First-principles data

compound; system; theory; remark; result
partially F-terminated AlN(0001) (three F to every four top Al atoms); "surface Al atom (bonded to 3 N, and to O of the adsorbate; 1.7 Å below the adsorbate-free surface's top heavy atom) beside intact adsorbed MeOH, θ = 1.00 nm⁻²"; HSE06 ΔSCF on r2SCAN+rVV10 geometries; "its lab check passed, but had no case like this; the slab has an unscreened polarization field; the slab's own field lowers the top's lines by roughly 0.55 eV against the substrate's; a bond of the surface opens"; Al 2p3/2 relative binding energy (substrate line set to zero) 0.35 eV
4H-SiC(0001) with each outermost Si capped by one OH; Al atom (bonded to O and 2 C, and to O of the surface) of intact adsorbed AlMe2(OiPr), θ = 1.02 nm⁻²; PBEsol ΔSCF on r2SCAN+rVV10 geometries; "not checked against measurements; an idealized termination"; Al 2p3/2 core-level shift relative to Al bonded to O and 2 C in gas-phase AlMe2(OiPr) -1.56 eV
F/Si(111) (1 ML, one F on each top Si); "Al atom (in C2H6AlCl; bonded to 2 C and Cl, and to F of the surface) of reacted AlMe2Cl (turned into C2H6AlClF (with F from the slab, on Si)), θ = 0.87 nm⁻²"; r2SCAN ΔSCF on r2SCAN+rVV10 geometries; "not checked against measurements; an idealized termination; other products may be lower"; "Al 2p3/2 photoelectron binding-energy shift ΔEb, taking Al bonded to 2 C and Cl in gaseous AlCl(CH3)2 as zero -0.84 eV; initial-state contribution to the Al 2p3/2 core-level shift relative to Al bonded to 2 C and Cl in gaseous AlMe2Cl 0.40 eV; final-state effect on the aluminum 2p3/2 binding-energy shift relative to aluminum bonded to 2 C and Cl in gas-phase dimethylaluminium chloride -1.24 eV"
bare, unpassivated (0001) surface of the α polymorph of Al2O3; "surface Al atom (bonded to 3 O, and to F of the adsorbate; 0.3 Å above the adsorbate-free surface's top heavy atom; Al-O 1.71 to 1.74 Å, Al-adsorbate F 1.78 Å) beside intact adsorbed SF4, θ = 0.73 nm⁻²"; PBEsol ΔSCF on r2SCAN+rVV10 geometries; "its lab check passed, but had no case like this; partly dissociated, with a bond stretched by over 18%; at best metastable, as a reacted form is lower"; Al 2p3/2 relative binding energy (substrate line set to zero) 0.06 eV
clean (110) surface of RuAl; "surface Al atom (bonded to 6 Ru and 3 Al, and to C of the adsorbate; 0.1 Å below the adsorbate-free surface's top heavy atom) beside intact adsorbed phenol, θ = 1.00 nm⁻²"; RPBE ΔSCF on r2SCAN+rVV10 geometries; its lab check passed, but had no case like this; Al 2p3/2 relative binding energy (substrate line set to zero) 0.46 eV
β-Si3N4(10-10) with 4.5 NH2 and 4.5 NH per nm²; Al atom (bonded to 3 Cl, and to 2 N of the surface) of intact adsorbed AlCl3, coverage 0.76 per nm²; PBEsol ΔSCF on r2SCAN+rVV10 geometries; not checked against measurements; EB(Al 2p3/2) − EB(Al 2p3/2 of Al bonded to 3 Cl in gas-phase AlCl3) -3.87 eV
bare (111)-oriented platinum surface; "Al atom (in C2H5Al; bonded to C, and to 3 Pt of the surface) of reacted AlEt3 (split into C2H5Al (on Pt) and 2 × C2H5 (on Pt)), θ = 0.94 nm⁻²"; RPBE ΔSCF on r2SCAN+rVV10 geometries; "not checked against measurements; other products may be lower"; core-level Al 2p3/2 binding-energy shift (relative to Al bonded to 3 C in gaseous AlEt3, after adding the adsorbate-free surface's work function) -0.96 eV